First-principles data

r²SCAN+rVV10 predicts that C2H5ClN6PbS (P21/c, #14) has a computed least direct gap with spin-orbit coupling of 3.11 eV.
HSE06 gives I4 K1 Rb2 Tl1 (P2/m, #10) a computed band gap of 4.24 eV.
r2SCAN predicts that Ba2 La3 Nb1 O15 Ti3 (P3c1, #158) has a nearest neighbours (Ti–O) of 1.81 Å, a nearest neighbours (Nb–O) of 1.86 Å, a nearest neighbours (La–O) of 2.44 Å and a nearest neighbours (Ba–O) of 2.70 Å.
r2SCAN predicts that weberite-type Na2ZnAlF7 has an elastic constant (C44) of 45.2 GPa, an elastic constant (C55) of 29.2 GPa and an elastic constant (C66) of 42.0 GPa.
r2SCAN predicts that C1 N1 V4 (P21/c, #14) has a colour CIELAB (L*) of 79, a colour CIELAB (a*) of 1, a colour CIELAB (b*) of -1 and a colour CIELAB (C*) of 1.
HSE06 predicts that Al2 Ba2 Mg1 Sb4 (C2/m, #12) has a computed band gap of 0.26 eV.
r2SCAN gives Ba2 Pt3 Zn1 (Pmm2, #25) a bulk modulus of 69 GPa.
r2SCAN gives H6 Mn1 Yb2 (Fm-3m, #225) a nearest neighbours (Mn–H) of 1.65 Å and a nearest neighbours (Yb–H) of 2.43 Å.
r2SCAN gives Co2 In1 Zn1 (Pmmm, #47) a colour CIELAB (L*) of 72, a colour CIELAB (a*) of -3, a colour CIELAB (b*) of -1 and a colour CIELAB (C*) of 3.
r2SCAN predicts that La2Rh4Ge3Si (P-4m2) has a colour CIELAB (L*) of 73, a colour CIELAB (a*) of 3, a colour CIELAB (b*) of 1 and a colour CIELAB (C*) of 3.
r²SCAN+rVV10 predicts that Hg1 I4 In2 Sn1 (C2/m, #12) has an electron density of states mass of 0.50 m_e, an effective density of conduction states at 300 K of 9e+18 per cm³, a distance to the next conduction band of 0.94 eV, a hole mass of 0.40 m_e, a hole density of states mass of 0.46 m_e and an effective density of valence states at 300 K of 7.8e+18 per cm³.
r2SCAN gives LaCo2Si (P63/mmc) a quadrupole coupling size (Co) of 75.3 MHz, a highest NQR line (Co) of 16.1 MHz, a field gradient Vzz (Si) of 4.36 ×10²¹ V/m² and a field gradient's asymmetry (Si) of 0.00.
r²SCAN+U gives Ga1 La2 Ni1 O6 (P21/c, #14) an electrons per atom (filled shells, Ga 4s) of 0.5, a band centre from the valence band top (filled shells, Ga 4s) of -6.65 eV, an electrons per atom (filled shells, Ga 4p) of 0.7, a band centre from the valence band top (filled shells, Ga 4p) of -4.47 eV, an electrons per atom (filled shells, O 2p) of 4.9 and a band centre from the valence band top (filled shells, O 2p) of -2.75 eV.
r²SCAN+rVV10 predicts that Ag2 Br6 Sb1 (Pnnm, #58) has an electrons per atom (filled shells, Ag 4d) of 9.8, a band centre from the Fermi level (filled shells, Ag 4d) of -2.77 eV, an electrons per atom (filled shells, Sb 5s) of 1.9, a band centre from the Fermi level (filled shells, Sb 5s) of -8.32 eV, an electrons per atom (filled shells, Sb 5p) of 2.2 and an electrons per atom (filled shells, Br 4p) of 5.4.
r²SCAN+U predicts that Mn6 O11 Sr1 (Cmc21, #36) has a distance to the next valence band of its spin of 0.15 eV.
HSE06 predicts that Rb3Tl3MnCl8 (R-3m) has a computed least direct gap of 4.81 eV and a computed band gap with spin-orbit coupling of 4.54 eV.
r2SCAN predicts that Ca1 Cu2 La2 O6 (I4/mmm, #139) has a gap slope with pressure of 0.4 meV/GPa, a computed gap slope with log volume of -0.05 eV, a computed least direct gap slope with log volume of -0.38 eV, a log moment slope with log volume of 0.39 and a hydrostatic bulk modulus of 147 GPa.
r2SCAN gives Hf2 Sc2 Zr1 (Cmcm, #63) a computed band gap of 0.00 eV.
r²SCAN+rVV10 predicts that Cs1 Po2 Tl1 (I4/mcm, #140) has a volume of 41.5 Å³/atom.
r2SCAN gives Ca1 Cu2 Sb2 Sr1 (P-3m1, #164) a mean Bader basin volume (Sr) of 19.9 Å³, a mean Bader basin volume (Ca) of 14.4 Å³, a mean Bader basin volume (Cu) of 19.7 Å³ and a mean Bader basin volume (Sb) of 37.1 Å³.
r2SCAN gives Cd1 Cs1 Li1 O7 P2 (Pmc21, #26) a gap slope with pressure of 68.7 meV/GPa, a computed gap slope with log volume of -3.45 eV, a computed least direct gap slope with log volume of -4.14 eV and a hydrostatic bulk modulus of 50.1 GPa.
r2SCAN predicts that Nb2CuP (P21/m) has a mean interband ε2 from 800 to 2500 nm of 41.
r2SCAN predicts that Ga2 Ni1 Y5 (Pbam, #55) has a nearest neighbours (Y–Ni) of 2.75 Å and a nearest neighbours (Y–Ga) of 3.06 Å.
r²SCAN shifted to the HSE06 gap gives Ba1 O3 Zr1 (Imma, #74) an onset of direct absorption at 1 per μm of 4.96 eV, a computed onset above band gap of 0.26 eV, an onset of direct absorption at 10 per μm of 5.50 eV, a direct absorption at 589 nm of 0.00 per μm and an efficiency of an ideal solar cell 0.5 μm thick by direct absorption of 0.0 %.